DFT results

1. Be$_{17}$Hf$_2$ (No. 166): EV93 average DOS within approximately ±0.4 eV of the Fermi level 0.156 states/eV per atom
2. SrFeB (No. 129): LDA average DOS within approximately ±0.4 eV of the Fermi level 0.892 states/eV per atom, spin polarization near the Fermi level -23.30 %, maximum local spin moment 0.614 μ_B
3. TiRu2NiAl2 (P4mm), Sn substituting for Al (next to 5 Al, 4 Ni, 4 Ru and 1 Ti), 1 in 8: HSE06 average DOS within approximately ±0.4 eV of the Fermi level 0.235 states/eV per atom
4. Y$_4$In$_2$O (No. 139), neutral vacancy on the oxygen sublattice (V$_{\mathrm{O}}$), supercell of 35 atoms: HSE12 average DOS within approximately ±0.4 eV of the Fermi level 0.269 states/eV per atom
5. BaSbAs (No. 11): SG4 average DOS within approximately ±0.4 eV of the Fermi level 0.346 states/eV per atom
6. AuNbS$_3$ (No. 11), titanium on the niobium site (Ti$_{\mathrm{Nb}}$), 1-in-6 replacement: rVV10 average DOS within approximately ±0.4 eV of the Fermi level 0.258 states/eV per atom
7. Mn$_3$CuAl$_4$ (No. 123): PBEsol average DOS within approximately ±0.4 eV of the Fermi level 0.526 states/eV per atom, spin polarization near the Fermi level -31.83 %, maximum local spin moment 2.277 μ_B
8. HfZr$_3$Al$_2$C$_2$ (No. 156), fluorine on the carbon site (F$_{\mathrm{C}}$) (next to 6 Zr), 1-in-8 replacement: HSE06 average DOS within approximately ±0.4 eV of the Fermi level 0.325 states/eV per atom
9. Ba2TmNbO6 (Fm-3m), Cs substituting for Ba, 1 in 8: HISS (remark: doubtful: the cells may be in different spin or electronic states, so their differences needn't come from the stated change) average DOS within approximately ±0.4 eV of the Fermi level 0.279 states/eV per atom
10. GaAl$_2$N$_2$P (No. 156), lead on the aluminum site (Pb$_{\mathrm{Al}}$) (site 3 of 4), 1-in-16 replacement: r2SCAN+SOC average DOS within approximately ±0.4 eV of the Fermi level 0.082 states/eV per atom
11. TiCrC (R3m), neutral Cr interstitial, 36-atom cell: MS1 average DOS within approximately ±0.4 eV of the Fermi level 0.761 states/eV per atom
12. Sr$_2$PtCd$_3$Ga$_4$ (No. 115): PBEsol average DOS within approximately ±0.4 eV of the Fermi level 0.439 states/eV per atom